Simulation summary

compound; space group; system; method; result
Sn7Zr10; P-31m; -; DFT (PBEsol); "length of lattice vector a 8.576 Å; lattice parameter c 5.864 Å; ρ 7.750 g/cm3; average distance from each atom to its closest neighbor 2.879 Å"
BiLiO6Ti2; R3; +2% biaxial strain in the (0001) plane; r2SCAN meta-GGA; "length of lattice vector a 5.491 Å; lattice parameter c 13.57 Å; ρ 5.730 g/cm3; average distance from each atom to its closest neighbor 1.932 Å; shortest center-to-vertex distance in the Bi coordination polyhedron 2.294 Å; longest Bi bond length in the first coordination shell 2.468 Å"
KLaSn2O6; P4/mmm; at 10 GPa; DFT (PBE); "length of lattice vector a 4.010 Å; lattice parameter c 8.106 Å; ρ 6.516 g/cm3; average distance from each atom to its closest neighbor 2.164 Å; shortest center-to-vertex distance in the O coordination polyhedron 1.986 Å; longest O bond length in the first coordination shell 2.067 Å"
Ga3InS2Se2; P3m1; +1.5% uniaxial strain along [1-100]; PBE+D3(BJ); "length of lattice vector a 3.789 Å; lattice parameter c 15.86 Å; ρ 4.643 g/cm3; average distance from each atom to its closest neighbor 2.458 Å; shortest center-to-vertex distance in the In coordination polyhedron 2.508 Å; longest In bond length in the first coordination shell 2.623 Å"
GeHfO4; P-4m2; at 3 GPa; r2SCAN meta-GGA; "length of lattice vector a 3.402 Å; lattice parameter c 5.337 Å; ρ 8.472 g/cm3; average distance from each atom to its closest neighbor 1.928 Å; average Ge-site bond length (4 nearest neighbors) 1.898 Å"
As3Co12Li2P4; P-6; -; DFT (PBE); "length of lattice vector a 9.065 Å; lattice parameter c 3.517 Å"
As2Ni3SbSr3; I41md; -; DFT (PBE); "length of lattice vector a 4.333 Å; lattice parameter c 43.50 Å"
InCuOTe; Pmm2; at 1 GPa; DFT (PBEsol); "length of lattice vector a 3.813 Å; b lattice parameter 3.992 Å; lattice parameter c 5.281 Å; ρ 6.650 g/cm3; average distance from each atom to its closest neighbor 2.226 Å; shortest center-to-vertex distance in the Te coordination polyhedron 2.522 Å"
Fe5Ni; C2/m; +2.4% uniaxial strain along [010]; DFT (PBEsol); "length of lattice vector a 8.769 Å; b lattice parameter 2.908 Å; lattice parameter c 5.518 Å; ρ 8.410 g/cm3; average distance from each atom to its closest neighbor 2.433 Å; shortest center-to-vertex distance in the Fe coordination polyhedron 2.431 Å"
CoPtSi2; Pmc21; -2.4% uniaxial strain along [100]; DFT (PBE); "length of lattice vector a 3.314 Å; b lattice parameter 6.006 Å; lattice parameter c 5.373 Å; ρ 9.633 g/cm3; average distance from each atom to its closest neighbor 2.307 Å; shortest center-to-vertex distance in the Co coordination polyhedron 2.271 Å"
PbSrZrSnO6; P4/mmm; at 2.5 GPa; DFT (PBEsol); "length of lattice vector a 4.092 Å; lattice parameter c 16.28 Å; ρ 7.320 g/cm3; average distance from each atom to its closest neighbor 2.200 Å; shortest center-to-vertex distance in the Zr coordination polyhedron 2.047 Å; longest Zr bond length in the first coordination shell 2.074 Å"
SnSiC2; P63mc; -2.4% biaxial strain in the (0001) plane; DFT (PBE); "length of lattice vector a 3.261 Å; lattice parameter c 11.12 Å; ρ 5.538 g/cm3; average distance from each atom to its closest neighbor 1.945 Å; shortest center-to-vertex distance in the Si coordination polyhedron 1.859 Å; longest Si bond length in the first coordination shell 1.973 Å"
As2PbSn; R3m; -; PBE+D3(BJ); "length of lattice vector a 4.177 Å; lattice parameter c 26.80 Å; ρ 5.852 g/cm3; average distance from each atom to its closest neighbor 2.668 Å; shortest center-to-vertex distance in the Pb coordination polyhedron 2.790 Å; longest Pb bond length in the first coordination shell 2.790 Å"
Mo2S2SeTe; P3m1; -; PBE+D3(BJ); "length of lattice vector a 3.261 Å; lattice parameter c 12.63 Å; ρ 6.603 g/cm3; average distance from each atom to its closest neighbor 2.500 Å"
L12 Ni3Ti; -; -; DFT (PBEsol); "length of lattice vector a 3.561 Å; ρ 8.238 g/cm3; average distance from each atom to its closest neighbor 2.518 Å"
ordered NbAs0.5P0.5; Imm2; +1% biaxial strain in the (001) plane; DFT (PBE); "length of lattice vector a 3.419 Å; b lattice parameter 3.467 Å; lattice parameter c 11.49 Å; ρ 7.110 g/cm3; average distance from each atom to its closest neighbor 2.577 Å; shortest center-to-vertex distance in the Nb coordination polyhedron 2.545 Å"